Calculated properties

| Compound | System | Theory | Remark | Ligand uptake energy (negative = exothermic) [eV] |
|---|---|---|---|---|
| a-HfO2 with 6.7 F/nm² | reaction HfI2* + F* + SiI4(g) → HfI3* + SiFI3(g) at a top Hf atom (originally bonded to 5 F and 1 O), 1.19 nm² cell | r2SCAN+rVV10 | not checked against measurements; a state may be metastable; one patch of a glass that a learned potential made; the surface is metastable, as it has a lower form | -0.07 |